Calculated properties

| crystal | case | functional | remark | ¹⁷O quadrupole coupling C_Q (eQV_zz/h) [MHz] | η (EFG) |
|---|---|---|---|---|---|
| amorphous form of InGaZnO$_{4}$ | O atom (bonded to 2 In and 1 Ga; 3.27 Å from the defect) at an O vacancy (charge 0; the missing O was bonded to 1 In, 1 Ga and 2 Zn; nearest metals Ga at 1.5 Å, Zn at 1.7 Å, In at 2.3 Å, Zn at 2.6 Å and Zn at 3.3 Å) | r2SCAN | such values missed their lab check; a learned potential made the glass | 4.59 | 0.20 |